* Ge4SSe7 (C2, #5), +1.5% biaxial strain in the (010) plane, other dimensions held: r2SCAN+D3(BJ) (remark: doubtful) hole mass (harmonic mean over directions) 0.559 m_e
* CdSnSi2O6 (C2/c, #15): TPSS hole mass (harmonic mean over directions) 1.354 m_e
* W4Se3Te5 (P3m1, #156): r2SCAN+rVV10 hole mass (harmonic mean over directions) 1.521 m_e
* spinel dimagnesium silicate, +1.8% shear strain between [001] and [110]: PBEsol (remark: doubtful) hole mass (harmonic mean over directions) 2.432 m_e
* TiSiC2 (R3m, #160): r2SCAN+rVV10 hole mass (harmonic mean over directions) 1.388 m_e
* Cu2WS2Se2, 2D form, -1.6% biaxial strain in its plane: PW91 hole mass (harmonic mean over directions) 0.503 m_e
* Sb2SSeI2 (Pmn21), +2.4% uniaxial strain along [010]: PBE+D3(BJ) (remark: doubtful) hole mass (harmonic mean over directions) 1.831 m_e
* PbSnSSe (Pm, #6), -1% biaxial strain in the (001) plane: LDA hole mass (harmonic mean over directions) 0.322 m_e
* Zn8S2Se3Te3 (Pm, #6): GLLB-SC hole mass (harmonic mean over directions) 0.298 m_e
* TaSbO5 (Pm), -1.6% biaxial strain in the (100) plane: LDA hole mass (harmonic mean over directions) 1.775 m_e, energy relative to the unstrained cell 6.271 meV/atom, mean in-plane stress, positive in tension -4.237 GPa
* ScSbS3, 2D form: PBEsol+SOC hole mass (harmonic mean over directions) 0.466 m_e
* SnGeSe2 (Pmc21, #26), -1% uniaxial strain along [100]: LDA hole mass (harmonic mean over directions) 0.319 m_e
* SrCaPt3O8 (R3m, #160), -2.4% uniaxial strain along [11-20]: PBEsol hole mass (harmonic mean over directions) 2.676 m_e
* ZnCd2WN4 (Pc, #7): r2SCAN hole mass (harmonic mean over directions) 1.287 m_e
* K2NaGaP2 (Ibam, #72), +3% uniaxial strain along [010], other dimensions held: PBE (remark: doubtful) hole mass (harmonic mean over directions) 0.484 m_e
* stannous sulfide, 2D form: PBE+SOC hole mass (harmonic mean over directions) 0.237 m_e
* CsFeS2 (Immm, #71), +0.5% uniaxial strain along [010]: r2SCAN hole mass (harmonic mean over directions) 1.370 m_e, largest spin moment on one atom 3.269 μB, energy relative to the unstrained cell 0.089 meV/atom, uniaxial stress, positive in tension 0.188 GPa
* rhombohedral ScCuO2, at 1.5 GPa: LDA (remark: doubtful) hole mass (harmonic mean over directions) 0.901 m_e
* Mg2CdCaSe4 (Cm, #8), +1% biaxial strain in the (001) plane: r2SCAN (remark: doubtful) hole mass (harmonic mean over directions) 0.910 m_e
* Sr2HgB2O6 (R-3m, #166), -2% biaxial strain in the (0001) plane: r2SCAN (remark: doubtful) hole mass (harmonic mean over directions) 1.260 m_e
* hexagonal yttrium oxide sulfide, +1% biaxial strain in the (11-20) plane: PBE hole mass (harmonic mean over directions) 0.973 m_e, energy relative to the unstrained cell 2.009 meV/atom, mean in-plane stress, positive in tension 2.015 GPa
* ZnLu2O4 (I4/mmm, #139): PBEsol hole mass (harmonic mean over directions) 0.699 m_e
* Ca2LaTaO6 (I4/m, #87): PBE (remark: doubtful) hole mass (harmonic mean over directions) 1.583 m_e
* B2AlSb3 (Imm2, #44): PBE (remark: doubtful: the gap is so narrow that the bands may be inverted) hole mass (harmonic mean over directions) 0.177 m_e